Calculated properties

[N12] SrZnInSi2 (Imm2, no. 44): atomic volume = 20.4 Å³ per atom
[DD-r2SCANH] BeAg2SiO4 (I-4, no. 82): calculated direct band gap = 4.186 eV
[hybrid DFT (HSE06)] IrAg2CuAl4 (P3m1), +1.6% uniaxial strain along [11-20]: calculated band gap Eg = 0.00 eV
[DFT-PBEsol] ordered Cd0.25Zn0.75O (R3m, no. 160): lowest optical phonon frequency at Γ (imaginary shown as negative) = 40.74 cm-1
[DFT (r2SCAN)] TiAlO3 (R-3, no. 148): atomic volume = 9.5 Å³ per atom
[BEEF-vdW] ordered Ge1.5Si1.5C (R3m, no. 160): electronic DOS in a window of about ±0.2 eV centered on the Fermi energy = 0.143 states/eV per atom
[DFT (r2SCAN)] ordered In0.5Al0.25Ga0.25P0.5Sb0.5 (Cm, no. 8): E_form = -0.32 eV/atom
[r2SCAN+rVV10] LiMn3S4F2 (P-3m1, no. 164), uniaxial [11-20] strain of +1%: lowest optical phonon frequency at Γ (imaginary shown as negative) = 30.70 cm-1